DFT results

crystal & space group & theory & mean free path of electrons at 300 K in r2SCAN [nm] \\
\hline
Lu2PI2 & P-3m1, no. 164 & phonons alone in r2SCAN, at 300 K & 9.5 \\
Rh2BaGeAs & I4mm, no. 107 & phonons alone in r2SCAN, at 300 K & 5.9 \\
Ca3Mg3Pd2Pt & P-62m & phonons alone in r2SCAN, at 300 K & 19.1 \\
NiSrAsH2 & P63/mmc, no. 194 & phonons alone in r2SCAN, at 300 K & 10.3 \\
CsCl-type CuSc & - & phonons alone in r2SCAN, at 300 K & 4.2 \\
BeHf2SiTe & P-6m2, no. 187 & phonons alone in r2SCAN, at 300 K & 19.6 \\
Sc3GaN & Pm-3m & phonons alone in r2SCAN, at 300 K & 9.1 \\
intermetallic LuIn3 & Pm-3m, no. 221 & phonons alone in r2SCAN, at 300 K & 10.2 \\
intermetallic LaZn5 & P6/mmm, no. 191 & phonons alone in r2SCAN, at 300 K & 6.3 \\
intermetallic Sr2Pd & I4/mmm, no. 139 & phonons alone in r2SCAN, at 300 K & 18.9 \\
intermetallic ZrIn & P4/mmm, no. 123 & phonons alone in r2SCAN, at 300 K & 8.8 \\
SrNiSi (strontium nickel silicide) & P4/nmm, no. 129 & phonons alone in r2SCAN, at 300 K & 7.7 \\
intermetallic PdHg4 & Im-3m, no. 229 & phonons alone in r2SCAN, at 300 K & 10.3 \\
intermetallic HfAu & P4/nmm, no. 129 & phonons alone in r2SCAN, at 300 K & 9.6 \\
ScNb2B6 (scandium niobium boride) & P6/mmm, no. 191 & phonons alone in r2SCAN, at 300 K & 14.3 \\
LaPtP & P63/mmc & phonons alone in r2SCAN, at 300 K & 7.9 \\
Y3GePo2 & P-3m1, no. 164 & phonons alone in r2SCAN, at 300 K & 6.8 \\
intermetallic Li2Pd3Cu2 & P-3m1, no. 164 & phonons alone in r2SCAN, at 300 K & 27.1 \\
intermetallic BaSrCu2 & R3m, no. 160 & phonons alone in r2SCAN, at 300 K & 14.1 \\
LiOs2Be7Si2 (lithium osmium beryllium silicide) & P3m1, no. 156 & phonons alone in r2SCAN, at 300 K & 4.4 \\
LiPt2Zn & P4/mmm & phonons alone in r2SCAN, at 300 K & 20.0 \\
half-Heusler MgPtSb & F-43m & phonons alone in r2SCAN, at 300 K & 10.2 \\
LiCuSb (lithium copper antimonide) & F-43m, no. 216 & phonons alone in r2SCAN, at 300 K & 13.3 \\
intermetallic LiIr2Sn & Fm-3m, no. 225 & phonons alone in r2SCAN, at 300 K & 33.7 \\